Simulation summary

| formula | space group | case | method | d(In–O) for the 7th nearest O atom [Å] | bond-stretching force constant k between In and its 7th closest O atom [eV/Å²] |
|---|---|---|---|---|---|
| monoclinic zirconia | #14 | In atom occupying a Zr lattice site (In_{Zr}), defect charge of -1 | HSE06 hybrid DFT | 2.37 | -0.1 |